Calculated properties

- LaPtAsF (space group P4/nmm): HSE06 theoretical band-gap energy 0.0 eV